First-principles data

crystal	case	method	remark	thermochemical reaction threshold ΔE(0 K) [eV]
dissociative electron ionisation of an isolated IrHCl3 molecule giving neutral IrCl3, H⁺ and 2 outgoing electrons	-	PBE0-D3(BJ)//ωB97X-D3(BJ)	not checked against measurements	16.23
dissociative electron ionisation of an isolated BiH3 molecule giving neutral BiH2, H⁺ and 2 outgoing electrons	-	ωB97M-V//ωB97X-D3(BJ)	not checked against measurements	15.92
gas-phase dissociative electron attachment e⁻ + Ru(CO)2(PMe3) → Ru(CO)2⁻ + PMe3	-	B2GP-PLYP-D3(BJ)//ωB97X-D3(BJ)	not checked against measurements	0.78
gas-phase dissociative ionization e⁻ + GaMe2Cl → GaMeCl⁺ + CH3 + 2 e⁻	-	B2GP-PLYP-D3(BJ)//ωB97X-D3(BJ)	not checked against measurements	10.09
gas-phase dissociative ionization e⁻ + MoCl5(NMe3) → MoCl4(NMe3) + Cl⁺ + 2 e⁻	-	B2GP-PLYP-D3(BJ)//ωB97X-D3(BJ)	not checked against measurements	14.64
the gas-phase dissociative electron attachment e⁻ + WOCl2 → WCl2⁻ + O	-	B2GP-PLYP-D3(BJ)//ωB97X-D3(BJ)	not checked against measurements; a ground state's spin is unsure	5.87
F⁻ production by DEA to gas-phase CF2I2 with CFI2 as the neutral fragment	-	ωB97M-V//ωB97X-D3(BJ)	not checked against measurements	1.45
electron-impact ion-pair formation from gas-phase InHCl giving InH⁺ and Cl⁻	-	CCSD(T)//ωB97X-D3(BJ)	not checked against measurements	7.13
electron-impact cracking of WO2F gas to WOF⁺ + O + 2e⁻	-	B2GP-PLYP-D3(BJ)//ωB97X-D3(BJ)	not checked against measurements	16.00
electron-impact cracking of SiH3O gas to Si(O)H2⁺ + H + 2e⁻	parent molecule: siloxy radical	ωB97M-V//ωB97X-D3(BJ)	not checked against measurements	11.71
gas-phase dissociative ionization e⁻ + HfCpBr3 → HfCpBr2 + Br⁺ + 2 e⁻	-	PBE0-D3(BJ)//ωB97X-D3(BJ)	not checked against measurements	16.07
electron-induced breakup of a free CoH2F molecule into structurally rearranged CoH2⁺, a neutral fluorine atom and 2 outgoing electrons	-	r2SCAN-D4//ωB97X-D3(BJ)	not checked against measurements; a ground state's spin is unsure; a species has a lower, rearranged form	11.31
Br⁻ production by DEA to gas-phase SbHBr2 with SbHBr as the neutral fragment	-	PBE0-D3(BJ)//ωB97X-D3(BJ)	not checked against measurements	-0.51
electron-impact ion-pair formation from gas-phase AlH2(PH3) giving AlH(PH3)⁺ and H⁻	-	r2SCAN-D4//ωB97X-D3(BJ)	not checked against measurements	8.72
gas-phase ion-pair formation e⁻ + IrCp(CO) → IrCp⁻ + CO⁺ + e⁻	-	PBE0-D3(BJ)//ωB97X-D3(BJ)	not checked against measurements; a ground state's spin is unsure	15.99
gas-phase ion-pair formation e⁻ + SiCl3(NEtMe) → SiCl3⁻ + NEtMe⁺ (rearranged) + e⁻	-	B2GP-PLYP-D3(BJ)//ωB97X-D3(BJ)	not checked against measurements	6.48
gas-phase ion-pair formation e⁻ + LaEtCl2 → LaEtCl⁺ + Cl⁻ + e⁻	-	B2GP-PLYP-D3(BJ)//ωB97X-D3(BJ)	not checked against measurements	7.15
electron-impact ion-pair formation from gas-phase CH2SH giving HSCH⁺ and H⁻	parent molecule: sulfanylmethyl radical	PBE0-D3(BJ)//ωB97X-D3(BJ)	not checked against measurements	11.82
gas-phase ion-pair formation e⁻ + InMe2(SiH3) → InMe(SiH3)⁺ + CH3⁻ + e⁻	-	PBE0-D3(BJ)//ωB97X-D3(BJ)	not checked against measurements	8.55
Cl⁻ production by DEA to gas-phase SnCl3(NC4H8) with SnCl2(NC4H8) as the neutral fragment	ligand: pyrrolidino	ωB97M-V//ωB97X-D3(BJ)	not checked against measurements	-0.42
the gas-phase dissociative electron attachment e⁻ + YCl2(OiPr) → YCl(OiPr) + Cl⁻	-	r2SCAN-D4//ωB97X-D3(BJ)	not checked against measurements	1.71
Cl⁻ production by DEA to gas-phase AlCl2(NC4H8) with AlCl(NC4H8) as the neutral fragment	ligand: pyrrolidino	PBE0-D3(BJ)//ωB97X-D3(BJ)	not checked against measurements	1.45
electron-impact ion-pair formation from gas-phase CHClI giving CClI⁺ and H⁻	-	ωB97M-V//ωB97X-D3(BJ)	not checked against measurements	11.62
gas-phase dissociative ionization e⁻ + ZnMe(hfac) → ZnMe + hfac⁺ (rearranged) + 2 e⁻	hfac: hexafluoroacetylacetonato	PBE0-D3(BJ)//ωB97X-D3(BJ)	not checked against measurements	14.41
H⁻ production by DEA to gas-phase Al(O)H with AlO as the neutral fragment	-	ωB97M-V//ωB97X-D3(BJ)	not checked against measurements	2.34
gas-phase dissociative ionization e⁻ + AlH2(tBu) → AlH2⁺ + tBu + 2 e⁻	-	r2SCAN-D4//ωB97X-D3(BJ)	not checked against measurements	9.83
electron-impact cracking of CCl2I gas to CClI⁺ + Cl + 2e⁻	-	PBE0-D3(BJ)//ωB97X-D3(BJ)	not checked against measurements	11.64
gas-phase dissociative electron attachment e⁻ + TaCl3(OMe) → TaCl2(OMe)⁻ + Cl	-	ωB97M-V//ωB97X-D3(BJ)	not checked against measurements	3.46
gas-phase ion-pair formation e⁻ + GeMe3(NC4H8) → GeMe2(NC4H8)⁺ + CH3⁻ + e⁻	ligand: pyrrolidino	PBE0-D3(BJ)//ωB97X-D3(BJ)	not checked against measurements	8.83
electron-impact cracking of SiH2(NCO) gas to SiH2⁺ + NCO + 2e⁻	-	PBE0-D3(BJ)//ωB97X-D3(BJ)	not checked against measurements	13.12
gas-phase dissociative electron attachment e⁻ + Ti(NMe2)3 → Ti(NMe2)2⁻ + NMe2	-	r2SCAN-D4//ωB97X-D3(BJ)	not checked against measurements	3.22
gas-phase DEA reaction HfCl(NH2)2 + e⁻ → Hf(NH2)2⁻ + Cl	-	CCSD(T)//ωB97X-D3(BJ)	not checked against measurements	4.95